{"formula": "tetragonal TiVFeRu", "sg": "P4mm", "xc": "r2SCAN + SOC", "orbital magnetic moment of iron with spins along the a axis [μB]": 0.033, "orbital magnetic moment of ruthenium with spins along the a axis [μB]": 0.010}
{"formula": "Y2Cr2O7", "sg": "C2/m", "xc": "r2SCAN + SOC", "Cr orbital magnetic moment (spin quantization axis along [0.46 0.01 1]) [μB]": -0.030, "Cr orbital magnetic moment (spin quantization axis along [0.05 1 −0.08]) [μB]": -0.030}
{"formula": "monoclinic KLiCrCl6", "sg": "C2", "xc": "r2SCAN + SOC", "m_orb(Cr) for M ∥ [4 0 −1] [μB]": -0.039, "Cr orbital magnetic moment (spin quantization axis along [0.29 0 1]) [μB]": -0.045}
{"formula": "hexagonal Sc2WFe3", "sg": "P63/mmc", "xc": "r2SCAN + SOC", "Sc orbital moment for magnetization along the c axis [μB]": -0.014, "Fe orbital moment for magnetization along the c axis [μB]": 0.038}
{"formula": "monoclinic TlMnSnCl5", "sg": "C2/c", "xc": "r2SCAN + SOC", "Mn orbital magnetic moment (spin quantization axis along [1 0 0.04]) [μB]": 0.005, "orbital moment μ_L of Mn for b-axis magnetisation [μB]": 0.005}
{"formula": "monoclinic Na2Mn2TiSe6", "sg": "C2/m", "xc": "r2SCAN + SOC", "Mn orbital magnetic moment (spin quantization axis along [−0.19 0.16 1]) [μB]": 0.024, "Mn orbital magnetic moment (spin quantization axis along [1 0.35 0.31]) [μB]": 0.020}
{"formula": "hexagonal SrNi2Pt3", "sg": "P6/mmm", "xc": "r2SCAN + SOC", "orbital magnetic moment of nickel with spins along the a axis [μB]": 0.020}
{"formula": "tetragonal Cr2AlB2", "sg": "P4/mbm", "xc": "r2SCAN + SOC", "Cr orbital moment for magnetization along the c axis [μB]": 0.008}
{"formula": "BaMnRuAs2", "sg": "I-4m2", "xc": "r2SCAN + SOC", "Mn orbital moment for magnetization along the c axis [μB]": 0.028, "Ru orbital moment for magnetization along the c axis [μB]": 0.052, "orbital magnetic moment of manganese with spins along the a axis [μB]": 0.032, "orbital magnetic moment of ruthenium with spins along the a axis [μB]": 0.031, "orbital magnetic moment of arsenic with spins along the a axis [μB]": 0.005}
{"formula": "monoclinic Co3Ni2Pt4", "sg": "C2/m", "xc": "r2SCAN + SOC", "Ni orbital magnetic moment (spin quantization axis along [1 0 0.38]) [μB]": 0.025, "orbital moment μ_L of Ni for b-axis magnetisation [μB]": 0.024}
{"formula": "buetschliite-type K2Mn(SeO3)2", "xc": "r2SCAN + SOC", "m_orb(Mn) for M ∥ [1 2 −3] [μB]": 0.002, "orbital magnetic moment of manganese with spins along the a axis [μB]": 0.002}
{"formula": "MnTi4Se8", "sg": "F-43m", "xc": "r2SCAN + SOC", "orbital magnetic moment of manganese with spins along the a axis [μB]": 0.014, "orbital moment μ_L of Mn for b-axis magnetisation [μB]": 0.013}
{"formula": "tetragonal FeGe", "sg": "I4/mmm", "xc": "r2SCAN + SOC", "Fe orbital moment for magnetization along the c axis [μB]": 0.049, "orbital magnetic moment of iron with spins along the a axis [μB]": 0.060}
{"formula": "monoclinic Co8Rh2Pt", "sg": "C2/m", "xc": "r2SCAN + SOC", "Rh orbital magnetic moment (spin quantization axis along [0.62 0 1]) [μB]": 0.055, "Pt orbital magnetic moment (spin quantization axis along [0.62 0 1]) [μB]": 0.106, "orbital moment μ_L of Rh for b-axis magnetisation [μB]": 0.059, "orbital moment μ_L of Pt for b-axis magnetisation [μB]": 0.108}
{"formula": "trigonal Ba3Cr2H12", "sg": "P-3m1", "xc": "r2SCAN + SOC", "Cr orbital moment for magnetization along the c axis [μB]": -0.018, "orbital magnetic moment of chromium with spins along the a axis [μB]": -0.018}
{"formula": "tetragonal Fe3NiPt12", "sg": "P4/mmm", "xc": "r2SCAN + SOC", "Ni orbital moment for magnetization along the c axis [μB]": 0.051, "orbital magnetic moment of nickel with spins along the a axis [μB]": 0.019}